Simulation summary

compound; symmetry; case; method; volume [Å³/atom]
MnNb₈; Fmmm, #69; at 4 GPa; DFT-PBEsol; 16.4